First-principles data

NbV2Pd8 in C2/m was studied in DFT-r2SCAN, where its largest sphere-integrated spin magnetisation equals 1.74 Bohr magnetons.